Computed values

Q: What does PBEsol ΔSCF on r2SCAN+rVV10 geometries give for a surface Hf atom (bonded to 5 O, and to Cl of the adsorbate; 0.9 Å below the adsorbate-free surface's top heavy atom; one of 2 alike) beside intact adsorbed AlCl3 on bare (001) surface of monoclinic HfO2 (coverage = 0.95/nm2) (remark: its lab check passed, but had no case like this; the surface is metastable, as it has a lower form; at best metastable, as a reacted form is lower; less sure for a transition metal in a compound)?
A: The core-level Hf 4f7/2 binding-energy shift (relative to the substrate's own line) is 0.15 eV.